Calculated properties

BAs in F-43m, under a constant hydrostatic pressure of 4 GPa, in tension along [111], other stresses relaxed, stress and strain counted from the hydrostatic state by DFT-PBEsol -> true tensile stress (at 15% tensile strain) 33.5 GPa, true tensile stress (at 16.6% tensile strain) 33.9 GPa, true tensile stress (at 17.5% tensile strain) 33.9 GPa, true tensile stress (at 18.8% tensile strain) 33.1 GPa, true tensile stress (at 20% tensile strain) 31.5 GPa
In-Ga-Zn oxide (amorphous, 2:3:1 metal atomic ratio), Ga atom (with a share of the trapped electrons; neighbours O at 1.88, 1.88 and 1.91 Å; nearest metal In at 2.58 Å; 3.11 Å from the defect) at an O vacancy holding one H (charge -1; as H on metal; the missing O was bonded to 3 In; nearest metals In at 1.8 Å, In at 2.3 Å, In at 2.5 Å, Zn at 2.9 Å and Ga at 3.0 Å) by DFT-r2SCAN (remark: not checked against measurements; a learned potential made the glass; metals trap two of the electrons, and in HSE06 such forms are almost never as stable as charge +1; without the cell's charged background, about 0.2 eV higher per unit of positive charge; with the core hole its sign may differ) -> initial-state Ga 1s binding-energy shift (relative to its element's mean in the defect-free film) 0.11 eV, initial-state Ga 1s binding-energy shift (relative to the same atom without the defect) 0.25 eV
bixbyite In2O3 in Ia-3, C on O's site next to Ti on In's site, charge +2, spin 1/2, on the In site with 6 O at a mean 2.19 Å, about C1 symmetry, nucleus: In with 5 O at 2.16 to 2.20 Å and 1 C at 2.40 Å, 2.4 Å from the atom with the most spin by DD-PBE0 on HSE06 geometries -> quadrupole coupling eQVzz/h of ¹¹⁵In 118 MHz, net spin on the atom (in its Voronoi cell) 0.044 electrons
monoclinic ZrO$_2$, Zr-site Sr paired with O-site C, charge +1, spin 1/2, on the O site with 3 Zr at a mean 2.09 Å, about C1 symmetry, nucleus: Zr with 6 O at 2.00 to 2.30 Å and 1 C at 2.43 Å, 2.43 Å from the atom with the most spin by PBEsol on HSE06 geometries (remark: this charge is never the stable one) -> quadrupole coupling eQVzz/h of ⁹¹Zr -49.6 MHz, net spin on the atom (in its Voronoi cell) 0.068 electrons
gas-phase abstraction Rh(EtCp)(chd) + OH → Rh(cyclo[C(CH2CH2)CHCHCHCH])(chd) + H2O, chd: 1,3-cyclohexadiene by ωB97M-V//ωB97X-D3(BJ) (remark: this method missed its lab check on transition metals' reaction enthalpies) -> reaction enthalpy at 298 K -67.8 kJ/mol, Gibbs energy of reaction at 100 °C and 1 bar -72.8 kJ/mol, Gibbs energy of reaction at 200 °C and 1 bar -74.4 kJ/mol, Gibbs energy of reaction at 300 °C and 1 bar -76.1 kJ/mol, Gibbs energy of reaction at 400 °C and 1 bar -77.9 kJ/mol
wurtzite GaN in P6$_3$mc, N-site O paired with Ga-site Li, charge +1, spin 1, about C1 symmetry, nucleus: Ga with 4 N at 1.93 to 1.95 Å, 1.95 Å from the atom with the most spin, the 2nd highest in isotropic coupling's size of 3 such by DD-PBE0 on HSE06 geometries -> quadrupole coupling eQVzz/h of ⁶⁹Ga 13.5 MHz, net spin on the atom (in its Voronoi cell) -0.004 electrons
reaction of H$_2$O$_2$ with Sn(OH)–OSnOH (model compound for SnO) in water that cleaves the Sn–O linkage but not the reagent's O–O bond, with 3 extra explicit water molecules and 1 M etchant, route where the new group first attaches to the metal by r²SCAN-D4/SMD//B3LYP-D4 (remark: this method missed its lab check; includes the metal's uptake of water; the metal may hold too few waters; forms with a further bridge, which can be much lower, were left out) -> Gibbs energy of the reactant complex relative to the separated reactants (25 °C) -94.3 kJ/mol, Gibbs energy of the first transition state relative to the separated reactants (Sn-O forms, Sn-O breaks and H transfer, 25 °C) -76.5 kJ/mol, Gibbs energy of the first intermediate relative to the separated reactants (with the bond whole and a new group other than water on the metal, 25 °C) -95.7 kJ/mol, Gibbs energy of the second intermediate relative to the separated reactants (with the bond whole and a new group other than water on the metal, 25 °C) -85.6 kJ/mol, Gibbs energy of the third transition state relative to the separated reactants (Sn-O breaks and H transfer, 25 °C) -63.6 kJ/mol, Gibbs energy of the product complex relative to the separated reactants (25 °C) -89.1 kJ/mol
cubic In$_3$AlAs$_4$ in P$\bar{4}$3m, Al-site Pd, chemically ordered alloy by DD-RSH-CAM (remark: a charge may not be stable) -> lowest stable charge -2 e
amorphous In-Zn mixed oxide with a molar In-to-Zn ratio of 2:1, O atom (bonded to 4 In at 2.07 to 2.25 Å), pristine, quenched model 6 by r²SCAN with semicore states (remark: such values missed their lab check; a learned potential made the glass) -> quadrupole coupling C_Q of ¹⁷O 2.09 MHz
HfZrO$_4$ in Pc, Hf-site W paired with Zr-site La, polar orthorhombic phase, Hf and Zr in alternate (001) planes, charge -3, spin 1, about C1 symmetry, nucleus: W with 6 O at 2.07 to 2.29 Å and 1 Zr at 2.85 Å, part of the defect and with the most spin by DD-PBE0 on HSE06 geometries (remark: transition-metal guests' couplings missed their lab check; the orbital term is left out, and may be large; the isotropic part lacks core polarization) -> axial ¹⁸³W hyperfine coupling b (A∥ = a + 2b) -3.77 MHz
a free-standing (110) film of 6 cation layers cut from rutile (P42/mnm) TiO2, 2×1 cell, bare, doped with 1 Mg for Ti and 1 O vacancy per 38 Å² cell, dopants in the second cation layer by r²SCAN on r²SCAN+rVV10 geometries (remark: the same calculation in r2SCAN+rVV10 missed its lab check) -> segregation energy from the film's middle (negative if favorable) 0.073 eV per Mg
anatase TiO$_2$, H interstitial paired with Ti-site Mg, charge -1, C1 but nearly Cs symmetry, local vibrational mode: the 2nd highest of 2, a bend or wag of H across its bond to O by PBEsol at r²SCAN's lattice -> harmonic wavenumber 899 cm-1
gas-phase dissociative electron attachment e⁻ + Sc(NEtMe)2(OH) → Sc(NEtMe)(OH)⁻ (rearranged) + NEtMe by ωB97M-V//ωB97X-D3(BJ) (remark: not checked against measurements) -> thermochemical threshold energy at 0 K 3.07 eV
4H-SiC in P6$_3$mc, H interstitial paired with C-site Cl, quasi-cubic (k) C site, total magnetic moment 1 μB for q = +1 and 0 μB for q = 0, metastable configuration for q = 0 by DFT-HSE06 (remark: depends on the cell's size; such values missed their lab check) -> relaxation energy (charge +1, from the geometry of charge 0) 0.48 eV, Huang Rhys factor (charge +1, from the geometry of charge 0) 8.5, effective phonon energy (charge +1, along the +1/0 configuration coordinate) 50 meV, relaxation energy (charge 0, from the geometry of charge +1) 0.32 eV, Huang Rhys factor (charge 0, from the geometry of charge +1) 5.3, effective phonon energy (charge 0, along the +1/0 configuration coordinate) 50 meV
gaseous InMe3(PH3), name: trimethyl(phosphine)indium by binary-encounter-Bethe (BEB) theory on G0W0 levels//ωB97X-D3(BJ) (remark: not checked against measurements) -> electron-impact ionization rate coefficient (Maxwellian electrons, kT = 2 eV) 7.4e-16 m³/s, electron-impact ionization rate coefficient (Maxwellian electrons, kT = 3 eV) 5.3e-15 m³/s, electron-impact ionization rate coefficient (Maxwellian electrons, kT = 5 eV) 3.1e-14 m³/s, electron-impact ionization rate coefficient (Maxwellian electrons, kT = 10 eV) 1.5e-13 m³/s
thermal ALD of Mo on Mo(110) from MoO2I2, then CH3CH2I, then H2, doses: 10 Pa for 2 s then 100 Pa for 10 s then 100 Pa for 10 s, with 5 s purges by a mean-field microkinetic model on rev-vdW-DF2 (worse than guessing on published processes) (remark: this model missed its lab check; saturation is unsure, as dense layers rebuild the surface; no growth of Mo, with solid MoO2 favoured; that may be false, as this functional puts deposition too far uphill) -> net Mo growth per cycle (300 °C) 0.00 atoms/nm²
cubic InAl$_3$As$_4$ in P$\bar{4}$3m, In-site Be, chemically ordered alloy by HSE06 + a hydrogenic model with r²SCAN's band mass (remark: not checked against measurements) -> transition level above valence band (0/-1) 0.09 eV, transition level below conduction band (0/-1) 2.07 eV
clean C54-TiSi$_2$(001), Si atom (bonded to 2 Cl, and to 2 Si and 2 Ti of the surface) of intact adsorbed SiCl2, areal coverage of 0.64 per square nanometer by r²SCAN+rVV10 (remark: the thin slab distorts; the surface is metastable, as it has a lower form; at best metastable, as a reacted form is lower) -> bond length Si-Cl 2.15 Å, bond length Si-Si (to the surface) 2.24 Å, bond length Si-Ti (to the surface) 2.84 Å, height above the adsorbate-free surface's top heavy atom 1.5 Å
reaction Ru(cymene)(chd)* → Ru(chd)* + cymene* on Ru(10-11), chd: 1,3-cyclohexadiene, cymene: p-cymene by harmonic transition-state theory on optB88-vdW//rev-vdW-DF2 (remark: the same calculation in rev-vdW-DF2 missed its lab check on barriers; the program warned about an electronic state; the path may rise further; only an estimate, as no saddle converged) -> log10 of the forward rate constant in s⁻¹ (200 °C) -0.3, log10 of the forward rate constant in s⁻¹ (300 °C) 2.0, log10 of the forward rate constant in s⁻¹ (400 °C) 3.6, log10 of the reaction probability per collision from the gas (300 °C) -0.1
(100)-oriented Si$_{0.5}$Ge$_{0.5}$ with a 2×1 surface whose dimer atoms each carry one Cl, etch step (*Si)GeCl3 → *SiCl + GeCl2(g) (GeCl2 leaving; once the site has reacted with 2 HCl), reactant geometry at the Ge center: r(Ge-Cl) = 2.15, 2.15, 2.15 Å, r(Ge-Si) = 2.43 Å, the 2.15 and 2.43 Å bonds both dissociate, in-plane cell area 1.22 nm² by HSE06-D3(BJ)//r²SCAN+rVV10 (remark: r2SCAN+rVV10 missed its lab check on barriers; includes the strain of a crowded layer; one random arrangement of the alloy) -> activation barrier 0.93 eV
unsupported 6-cation-layer HfO$_2$ (010) slab cleaved from the antipolar Pbca phase, 2 oxygen per 50 Å² of each face exchanged for 2 fluorine apiece, indices for lattice parameters 10.0, 5.2 and 5.0 Å by r²SCAN on r²SCAN+rVV10 geometries (remark: not checked against measurements) -> surface energy (mean of both faces, relative to the crystal and free HF and H2O at 0 K) -0.05 J/m², energy relative to the bulk monoclinic (P21/c) phase and free HF and H2O at 0 K 31.1 meV per cation, energy of the crystal that it was cut from relative to the bulk monoclinic (P21/c) phase 44.1 meV per cation, magnitude of the difference between its faces' vacuum levels 0.00 eV
the first transition state in the aqueous cleavage of the Sn-O bond of Sn(OH)3-OGa(OH)2(H2O) (a cluster model of an oxide of In, Ga, Zn or Sn, such as IGZO or ITO) by HF, 3 further explicit waters, etchant at 1 mol/L, a path on which the metal first binds the new group; at this point: Sn-F forms and H transfer by ωB97M-V/SMD//B3LYP-D4 -> Sn-O Wiberg bond order (bond to the leaving group) 0.37, intrinsic atomic orbital charge on the central Sn 1.98 e, intrinsic atomic orbital charge on the leaving O -0.83 e, Sn-F Wiberg bond order (forming bond) 0.04
an O vacancy near the interface of amorphous SiO2 on β-Ga2O3(010), 1.5 Å into the amorphous SiO2 from interface 1, at a site bonded to 2 Si by DFT-HSE06 (remark: one site in one model; includes a wider rearrangement of the stack; this method missed its lab check) -> transition level above valence band of β-Ga2O3 (+2/0) 1.96 eV, transition level below conduction band of β-Ga2O3 (+2/0) 2.24 eV, transition level above valence band of amorphous SiO2 (+2/0) 2.43 eV, transition level below conduction band of amorphous SiO2 (+2/0) 5.04 eV
α-Al$_2$O$_3$, Fe interstitial, total magnetic moment 1 μB for q = -1 and 2 μB for q = -2 by DFT-r2SCAN (remark: one charge is never the lowest (negative U); the spin is unsure; a lower electronic state was found; the carrier changes its orbital on the way; one vibration describes it poorly; from an extrapolated curve; such barriers missed their lab check, and real ones can be far lower) -> classical capture barrier from the configuration-coordinate curves (electron capture at charge -1) 0.65 eV, Marcus capture barrier (electron capture at charge -1) 0.25 eV, Marcus capture barrier (hole capture at charge -2) 2.41 eV
cubic diamond (C), substitutional O atom paired with a substitutional Al atom, charge -2, spin 1/2, about C1 symmetry, nucleus: O with 1 C at 1.29 Å and 1 Al at 1.64 Å, part of the defect, 1.88 Å from the atom with the most spin by DFT-HSE06 -> principal ¹⁷O hyperfine value (smallest in size) -204 MHz, principal ¹⁷O hyperfine value (middle in size) -205 MHz, principal ¹⁷O hyperfine value (largest in size) -250 MHz, core-polarization part of the isotropic ¹⁷O hyperfine coupling 8.77 MHz
a shorted capacitor of polar (Pca21) Hf0.5Zr0.5O2 (001) between Mo(110) electrodes, 8 cation planes thick, ordered alloy, bcc Mo strained to fit the film, abrupt single-domain model, polarization counted from cubic fluorite, with 1/6 O removed for each outermost cation at its top interface, polarized toward the top interface by RPBE on r²SCAN+rVV10 geometries (remark: not checked against measurements) -> shift of the top interface's electron barrier from the stoichiometric interface's 0.13 eV
orthorhombic Ta$_3$N$_5$ in Cmcm, Ta-site Ir, 8f position, CN = 6 (N), average neighbour distance 2.09 Å by DFT-HSE06 -> distance from the Ir atom to its nearest neighbour, N (charge +6) 1.75 Å, displacement of the Ir atom from the lattice site (charge +6) 0.29 Å, distance from the Ir atom to its nearest neighbour, N (charge +5) 1.82 Å, displacement of the Ir atom from the lattice site (charge +5) 0.24 Å, distance from the Ir atom to its nearest neighbour, N (charge +4) 1.89 Å, displacement of the Ir atom from the lattice site (charge +4) 0.17 Å
additional bismuth atom in the amorphous Ti$_{47}$N$_{33}$O$_{20}$ matrix, inserted into the largest voids, then relaxed, average over sites by PBEsol on r²SCAN geometries (remark: not checked against measurements; a learned potential made the glass) -> solution energy (against bulk Bi) 1.66 eV
NbAs in I41md, free-standing 1.73 nm thick (100) film, 10 atomic layers by PBEsol on rescaled r²SCAN geometries (remark: functionals differ widely on its moments) -> largest atomic magnetic moment 0.00 μB
quartz (SiO$_2$) in P3$_2$21, Si-site Tc, charge +1, spin 1, about C2 symmetry, nucleus: Si with 4 O at 1.59 to 1.66 Å, 3.23 Å from the atom with the most spin, mean of 2 alike by DFT-HSE06 -> net spin on the atom (in its Voronoi cell) 0.007 electrons, net s spin on the atom (in its PAW sphere) 0.001 electrons, net p spin on the atom (in its PAW sphere) 0.003 electrons, net d spin on the atom (in its PAW sphere) 0.003 electrons
gas-phase protolysis Pt(CH3)(cod)F + HF → Pt(cod)F2 + CH4, cod: 1,5-cyclooctadiene by r²SCAN-D4//ωB97X-D3(BJ) (remark: the same calculation in ωB97M-V missed its lab check on transition metals' reaction enthalpies) -> reaction enthalpy at 298 K -38.7 kJ/mol
clean TiN(100), I atom (bonded to Ti of the surface) of reacted SiI4 (split into I3Si (on Ti) and I (on Ti)), areal coverage of 0.86 per square nanometer by r²SCAN ΔSCF on r²SCAN+rVV10 geometries (remark: not checked against measurements; other products may be lower) -> core-level I 3d5/2 binding-energy shift (relative to I bonded to Si in gaseous SiI4, after adding the adsorbate-free surface's work function) -4.87 eV, initial-state part of the I 3d5/2 shift (relative to I bonded to Si in gaseous SiI4, after adding the adsorbate-free surface's work function) -3.01 eV, final-state (screening) part of the I 3d5/2 shift (relative to I bonded to Si in gaseous SiI4, after adding the adsorbate-free surface's work function) -1.86 eV